r2SCAN+D4 predicts that a neutral indium vacancy (site 1 of 3) in monoclinic ordered In1.5Al1.5N2As (Cm) (36-atom cell) has a DOS near E_F (about ±0.4 eV) of 0.137 states/eV per atom.
DFT (r2SCAN) gives monoclinic Cr2Cu2SbS6 (C2/m) a directionally averaged hole effective mass (harmonic mean) of 0.876 m_0, a Voigt–Reuss–Hill shear modulus of 16.69 GPa, a VRH Young's modulus of 45.86 GPa, a maximum spin magnetic moment on a single atom of 2.763 μ_B, a Poisson's ratio (Voigt–Reuss–Hill average) of 0.374 and a longitudinal wave velocity of the polycrystalline aggregate of 4.647 km s⁻¹.
PET-MAD-S 1.6 (machine-learned potential) gives orthorhombic Ti2Nb2Mo5 (Immm) a ΔH_f of -0.1 eV atom⁻¹.
hybrid DFT (HSE06) gives the (001) surface plane of monoclinic Ba2Ag2S2Se (C2/m) (5.9 Å film) an ionization potential of 4.8 eV.